With RPBE, we obtain for a K1 Mo6 S10 Se2(001) slab (#2) (slab: large) a ΔE_H (RPBE) of -0.09 eV, a ΔE_OH* (RPBE) of 1.12 eV and an E_ads(H) − E_ads(OH) (RPBE) of -1.22 eV.

With DFT-r2SCAN, we obtain for Cs1 O8 Ti5 (#1) a density of 4.55 g/cm³, a ΔE vs. competing phases of 53 meV/atom and an E_coh of 6.32 eV/atom.

With r²SCAN+rVV10, we obtain for Cd1 Hg2 S3 (#36) a density of 6.64 g/cm³, a ΔE vs. competing phases of 32 meV/atom and an E_coh of 2.40 eV/atom.

Calculations on a dilute Pt solute in Mo1 W1 (#65) with DFT-r2SCAN yield a platinum heat of solution of 0.61 eV, a solution enthalpy ΔH_sol of Pt at the solid solubility limit of 1.31 eV, a volume change per Pt solute atom of -0.3 Å³ and a Pt–vacancy binding energy of 0.64 eV.

Calculations on Mg4 O5 Zn1 (#12) with DFT-HSE06 yield a calculated Eg^dir of 5.80 eV.

With DFT-r2SCAN, we obtain for Cu1 S1 (#164) a formation energy of -0.26 eV/atom. When Cu1 S1 (hexagonal, P63/mmc) is measured, the formation enthalpy is -53 kJ/mol.

Calculations on a B2 Mo3(201) slab (#127) with DFT-r2SCAN yield a workfunction of 4.69 eV.

Calculations on Cl6 Ge2 H4 N1 Tl1 (#7) with DFT-HSE06 yield a calculated energy gap of 3.66 eV.